Q: What does PW91 give for As substituting for Si (next to 5 Si and 5 Ti) in Ti2GeSi3 (C2) (8.33% As)?
A: The N(E) within ~0.4 eV of E$_{F}$ is 0.343 states/eV per atom.